First-principles data

Ca3LaZn8 (space group P3m1)
functional: r2SCAN meta-GGA
remark: metallic, and in good metals electrons carry most of the heat
bulk over shear modulus: 1.69
longitudinal sound speed: 4.27 km/s
transverse sound speed: 2.46 km/s
mean sound speed: 2.73 km/s
Debye temperature: 300 K
minimum lattice thermal conductivity: 0.70 W/(m K)

Ga1 Mo1 Ni6 (space group P4/mmm)
functional: r2SCAN meta-GGA
remark: metallic, and in good metals electrons carry most of the heat
bulk over shear modulus: 2.32
longitudinal sound speed: 6.12 km/s
transverse sound speed: 3.20 km/s
mean sound speed: 3.58 km/s
Debye temperature: 475 K
minimum lattice thermal conductivity: 1.4 W/(m K)

Co4 Mn1 Ti5 (space group P4/mmm)
functional: r2SCAN meta-GGA
remark: metallic, and in good metals electrons carry most of the heat
bulk over shear modulus: 1.85
longitudinal sound speed: 6.56 km/s
transverse sound speed: 3.67 km/s
mean sound speed: 4.09 km/s
Debye temperature: 515 K
minimum lattice thermal conductivity: 1.4 W/(m K)

As1 Ba2 Cu2 Sb1 (space group P-6m2)
functional: r2SCAN+rVV10
remark: metallic, and in good metals electrons carry most of the heat
bulk over shear modulus: 1.65
longitudinal sound speed: 4.01 km/s
transverse sound speed: 2.32 km/s
mean sound speed: 2.58 km/s
Debye temperature: 257 K
minimum lattice thermal conductivity: 0.54 W/(m K)

Fe3 Ir1 Ni4 (space group C2/m)
functional: r2SCAN meta-GGA
remark: metallic, and in good metals electrons carry most of the heat
bulk over shear modulus: 2.33
longitudinal sound speed: 5.64 km/s
transverse sound speed: 2.95 km/s
mean sound speed: 3.30 km/s
Debye temperature: 434 K
minimum lattice thermal conductivity: 1.3 W/(m K)

AgFeS2 (space group I-42d)
functional: r2SCAN meta-GGA
bulk over shear modulus: 4.10
longitudinal sound speed: 4.39 km/s
transverse sound speed: 1.89 km/s
mean sound speed: 2.13 km/s
Debye temperature: 231 K
minimum lattice thermal conductivity: 0.60 W/(m K)

Ag1 Li1 O4 S1 (space group I-4)
functional: r2SCAN meta-GGA
bulk over shear modulus: 4.38
longitudinal sound speed: 4.23 km/s
transverse sound speed: 1.77 km/s
mean sound speed: 2.00 km/s
Debye temperature: 248 K
minimum lattice thermal conductivity: 0.75 W/(m K)

Ba2 Ga1 Mn1 Te5 (space group Cmc2_1)
functional: r2SCAN+rVV10
remark: metallic, and in good metals electrons carry most of the heat
bulk over shear modulus: 2.07
longitudinal sound speed: 2.91 km/s
transverse sound speed: 1.58 km/s
mean sound speed: 1.76 km/s
Debye temperature: 162 K
minimum lattice thermal conductivity: 0.32 W/(m K)

O9 P3 Ti1 (space group Cc)
functional: r2SCAN+U
bulk over shear modulus: 1.26
longitudinal sound speed: 6.04 km/s
transverse sound speed: 3.75 km/s
mean sound speed: 4.14 km/s
Debye temperature: 528 K
minimum lattice thermal conductivity: 1.4 W/(m K)

S1 Se2 Sn6 Te3 (space group C2/m)
functional: r2SCAN+rVV10
remark: metallic, and in good metals electrons carry most of the heat
bulk over shear modulus: 1.64
longitudinal sound speed: 3.88 km/s
transverse sound speed: 2.25 km/s
mean sound speed: 2.50 km/s
Debye temperature: 243 K
minimum lattice thermal conductivity: 0.50 W/(m K)

Cu2 F8 Ga1 Sr1 (space group P-1)
functional: r2SCAN meta-GGA
remark: metallic, and in good metals electrons carry most of the heat
bulk over shear modulus: 2.63
longitudinal sound speed: 3.93 km/s
transverse sound speed: 1.97 km/s
mean sound speed: 2.21 km/s
Debye temperature: 278 K
minimum lattice thermal conductivity: 0.78 W/(m K)

Ba2 Ga5 In1 Sr3 (space group P-6m2)
functional: r2SCAN meta-GGA
remark: metallic, and in good metals electrons carry most of the heat
bulk over shear modulus: 1.86
longitudinal sound speed: 3.35 km/s
transverse sound speed: 1.88 km/s
mean sound speed: 2.09 km/s
Debye temperature: 201 K
minimum lattice thermal conductivity: 0.42 W/(m K)

S6 Ta2 Ti1 (space group C2/m)
functional: r2SCAN+rVV10
remark: metallic, and in good metals electrons carry most of the heat
bulk over shear modulus: 1.75
longitudinal sound speed: 3.80 km/s
transverse sound speed: 2.17 km/s
mean sound speed: 2.41 km/s
Debye temperature: 265 K
minimum lattice thermal conductivity: 0.62 W/(m K)

Fe7Sb10O18Cl8 (space group P-1)
functional: r2SCAN+U+rVV10
bulk over shear modulus: 2.34
longitudinal sound speed: 3.37 km/s
transverse sound speed: 1.76 km/s
mean sound speed: 1.97 km/s
Debye temperature: 225 K
minimum lattice thermal conductivity: 0.57 W/(m K)

Cu1 Sn4 (space group I4/mmm)
functional: r2SCAN meta-GGA
remark: metallic, and in good metals electrons carry most of the heat
bulk over shear modulus: 4.09
longitudinal sound speed: 3.36 km/s
transverse sound speed: 1.44 km/s
mean sound speed: 1.63 km/s
Debye temperature: 166 K
minimum lattice thermal conductivity: 0.41 W/(m K)

Bi1 Mg14 Mn1 (space group P-6m2)
functional: r2SCAN meta-GGA
remark: metallic, and in good metals electrons carry most of the heat
bulk over shear modulus: 2.06
longitudinal sound speed: 4.93 km/s
transverse sound speed: 2.68 km/s
mean sound speed: 2.99 km/s
Debye temperature: 315 K
minimum lattice thermal conductivity: 0.72 W/(m K)

Ge1 Mo1 Pt2 Si2 (space group Pmc2_1)
functional: r2SCAN meta-GGA
remark: metallic, and in good metals electrons carry most of the heat
bulk over shear modulus: 2.04
longitudinal sound speed: 5.36 km/s
transverse sound speed: 2.92 km/s
mean sound speed: 3.26 km/s
Debye temperature: 392 K
minimum lattice thermal conductivity: 1.0 W/(m K)

Co3 Pt1 Zr2 (space group R-3m)
functional: r2SCAN meta-GGA
remark: metallic, and in good metals electrons carry most of the heat
bulk over shear modulus: 2.19
longitudinal sound speed: 5.18 km/s
transverse sound speed: 2.76 km/s
mean sound speed: 3.08 km/s
Debye temperature: 372 K
minimum lattice thermal conductivity: 0.98 W/(m K)

As1 F1 S1 (space group P2_1/m)
functional: r2SCAN+rVV10
bulk over shear modulus: 1.48
longitudinal sound speed: 3.36 km/s
transverse sound speed: 2.01 km/s
mean sound speed: 2.22 km/s
Debye temperature: 241 K
minimum lattice thermal conductivity: 0.55 W/(m K)

Ba3 Lu2 O7 (space group I4/mmm)
functional: r2SCAN meta-GGA
remark: metallic, and in good metals electrons carry most of the heat
bulk over shear modulus: 1.83
longitudinal sound speed: 4.94 km/s
transverse sound speed: 2.78 km/s
mean sound speed: 3.09 km/s
Debye temperature: 360 K
minimum lattice thermal conductivity: 0.89 W/(m K)

Cd1 Li2 Sb1 (space group Fm-3m)
functional: r2SCAN meta-GGA
remark: metallic, and in good metals electrons carry most of the heat
bulk over shear modulus: 4.02
longitudinal sound speed: 3.12 km/s
transverse sound speed: 1.35 km/s
mean sound speed: 1.52 km/s
Debye temperature: 169 K
minimum lattice thermal conductivity: 0.45 W/(m K)

La2 Ni1 Rh2 (space group Immm)
functional: r2SCAN meta-GGA
remark: metallic, and in good metals electrons carry most of the heat
bulk over shear modulus: 6.48
longitudinal sound speed: 3.72 km/s
transverse sound speed: 1.33 km/s
mean sound speed: 1.51 km/s
Debye temperature: 164 K
minimum lattice thermal conductivity: 0.47 W/(m K)

Al1 Co1 Ni1 Zr1 (space group F-43m)
functional: r2SCAN meta-GGA
remark: metallic, and in good metals electrons carry most of the heat
bulk over shear modulus: 1.78
longitudinal sound speed: 6.34 km/s
transverse sound speed: 3.59 km/s
mean sound speed: 3.99 km/s
Debye temperature: 491 K
minimum lattice thermal conductivity: 1.3 W/(m K)

Sc3Ag4Al2 (space group C2/m)
functional: r2SCAN meta-GGA
remark: metallic, and in good metals electrons carry most of the heat
bulk over shear modulus: 2.18
longitudinal sound speed: 4.80 km/s
transverse sound speed: 2.56 km/s
mean sound speed: 2.86 km/s
Debye temperature: 320 K
minimum lattice thermal conductivity: 0.78 W/(m K)